Q: What does RPBE give for the (112) surface of EuCuGa3 [I4mm]?
A: The Ead of H using RPBE is 0.03 eV.

Task: estimate the r2SCAN result for hexagonal MnRuAs [No. 189].
Answer: lowest antisite pair formation energy 0.99 eV

Q: What does r2SCAN+rVV10 give for hexagonal RaPtCu [No. 194]?
A: The magnetic moment is 0.00 μB/atom.

Task: estimate the r2SCAN+rVV10 result for cubic Pt3In8 [No. 221].
Answer: volume 22.8 A^3/atom

Task: estimate the r2SCAN result for ZnAc2O4 [Cmce].
Answer: volume 15.0 A^3/atom

Task: estimate the r2SCAN+D4 result for a (0 0 1) slab of tetragonal ThNBr [No. 129].
Answer: E_surf 0.18 J/m²

Task: estimate the r2SCAN result for tetragonal GdNi2Ge2 [No. 139].
Answer: calculated E_gap 0.00 eV

Task: estimate the PBEsol result for AgCdInS3 [P1] (compare: mixture).
Answer: V_PBEsol 24.13 A^3/atom and E_form at the PBEsol level -0.488 eV/atom